Computed values

Formula  Case  Theory  Volume/cation [Å³]  c/a  Mean internal coordinate u  σ∥ (mean in-plane stress, tensile positive) [GPa]
Y-doped wurtzite Al0.67Sc0.33N with Y on 8.33% of cation sites  film orientation (0001), -2% biaxial strain, Al28Sc16Y4N48 simulation cell, one quasi-random structure  r2SCAN+rVV10  23.69  1.579  0.3886  -5.4